Calculated properties

Compound; Space group; Theory; Result
tetragonal ordered BeS0.5Te0.5; I-42d; PBEsol; "C13 51.80 GPa; C33 125.2 GPa; C44 65.57 GPa; Poisson's ratio from the Hill-averaged bulk and shear moduli 0.222; longitudinal sound velocity v_l (polycrystalline) 5.902 km s⁻¹; shear sound speed (polycrystalline) 3.530 km s⁻¹"
rhombohedral CaCu2In; R-3m; r2SCAN; "C13 18.24 GPa; C33 55.82 GPa; C44 16.98 GPa; Poisson's ratio from the Hill-averaged bulk and shear moduli 0.279; longitudinal sound velocity v_l (polycrystalline) 3.972 km s⁻¹; shear sound speed (polycrystalline) 2.201 km s⁻¹"
Re2SSeTe2; R3m; r2SCAN+rVV10; "C13 26.65 GPa; C33 49.65 GPa; C44 17.64 GPa; largest local magnetic moment (spin contribution) 0.806 μB; Poisson's ratio from the Hill-averaged bulk and shear moduli 0.322"
trigonal CTi2; P-3m1; HSE06; "C13 45.87 GPa; C33 292.3 GPa; C44 31.46 GPa; Poisson's ratio from the Hill-averaged bulk and shear moduli 0.290"